At the r²SCAN level, La3Ag2Sn (Cmmm, #65) shows an imaginary part of the interband dielectric function at 3 eV of 11 and an imaginary part of the interband dielectric function at 5 eV of 7.6. At the r²SCAN level, Hf3GeC (Cmcm, #63) shows an imaginary part of the interband dielectric function at 0.5 eV of 38, an imaginary part of the interband dielectric function at 0.75 eV of 22, an imaginary part of the interband dielectric function at 1 eV of 14, an imaginary part of the interband dielectric function at 1.25 eV of 16, an imaginary part of the interband dielectric function at 1.5 eV of 17 and an imaginary part of the interband dielectric function at 2 eV of 13. According to r²SCAN, LaNiGa11 (C2/m) has an imaginary part of the interband dielectric function at 3 eV of 17 and an imaginary part of the interband dielectric function at 5 eV of 5.1. At the r²SCAN level, Ti2Ir3In (P4/mmm, #123) shows an imaginary part of the interband dielectric function at 3 eV of 21 and an imaginary part of the interband dielectric function at 5 eV of 15. According to r²SCAN, La2YPt4Ge3 (P-4m2, #115) has an imaginary part of the interband dielectric function at 3 eV of 9.5 and an imaginary part of the interband dielectric function at 5 eV of 8.6. According to r²SCAN, CaRuAsF (P4/nmm, #129) has an imaginary part of the interband dielectric function at 3 eV of 8.5 and an imaginary part of the interband dielectric function at 5 eV of 4.2. At the r²SCAN level, NiGeAs4 (P21/c, #14) shows an imaginary part of the interband dielectric function at 0.5 eV of 34, an imaginary part of the interband dielectric function at 0.75 eV of 46, an imaginary part of the interband dielectric function at 1 eV of 40, an imaginary part of the interband dielectric function at 1.25 eV of 36, an imaginary part of the interband dielectric function at 1.5 eV of 35 and an imaginary part of the interband dielectric function at 2 eV of 31. At the r²SCAN level, LaRh2Ge (Cmcm, #63) shows an imaginary part of the interband dielectric function at 0.5 eV of 46, an imaginary part of the interband dielectric function at 0.75 eV of 31, an imaginary part of the interband dielectric function at 1 eV of 28, an imaginary part of the interband dielectric function at 1.25 eV of 33, an imaginary part of the interband dielectric function at 1.5 eV of 24 and an imaginary part of the interband dielectric function at 2 eV of 21. At the r²SCAN level, Li3Mg4Cu (P4/mmm, #123) shows an imaginary part of the interband dielectric function at 3 eV of 5.7 and an imaginary part of the interband dielectric function at 5 eV of 1.3. At the r²SCAN level, WFe4Ni (F-43m, #216) shows an imaginary part of the interband dielectric function at 0.5 eV of 61, an imaginary part of the interband dielectric function at 0.75 eV of 80, an imaginary part of the interband dielectric function at 1 eV of 64, an imaginary part of the interband dielectric function at 1.25 eV of 45, an imaginary part of the interband dielectric function at 1.5 eV of 36 and an imaginary part of the interband dielectric function at 2 eV of 28. According to r²SCAN, Cu2Au3Ge (P4/mmm, #123) has an imaginary part of the interband dielectric function at 3 eV of 9.4 and an imaginary part of the interband dielectric function at 5 eV of 5.6. According to r²SCAN, Sc4SnC2Bi (P-6m2, #187) has an imaginary part of the interband dielectric function at 3 eV of 10 and an imaginary part of the interband dielectric function at 5 eV of 8.8.